First-principles data

HSE06 gives a C_{O}-C_{O} pair in ferroelectric orthorhombic hafnia (charge -1, spin 1/2, on the O site with 4 Hf at a mean 2.18 Å and the O site with 4 Hf at a mean 2.18 Å, about C1 symmetry, nucleus: C with 1 C at 1.48 Å and 4 Hf at 2.14 to 2.45 Å, part of the defect, 1.48 Å from the atom with the most spin) (remark: the electron may be partly the host's own) a smallest-magnitude principal component of the carbon-13 HFC tensor of -18.3 MHz, a ¹³C hyperfine tensor eigenvalue with the second-largest absolute value of -20.4 MHz, a largest-magnitude principal value of the ¹³C hyperfine tensor of 34.0 MHz and a core polarisation term of the ¹³C isotropic HFCC of -19.2 MHz.

r²SCAN on r²SCAN+rVV10 geometries predicts that the adsorbed product of the step O-Co(C5H5)* + HCOOH → O-Co(O2CH)* + CpH (earlier: CoCp2 binds at O-H and loses Cp as CpH) on (101) surface of α-cristobalite SiO2 with a single-silanol density of 4.9 nm⁻² (coverage 0.61 per nm²) (remark: the product may have lower forms) has an adsorbate-induced VL shift vs. the surface before adsorption of -0.13 eV.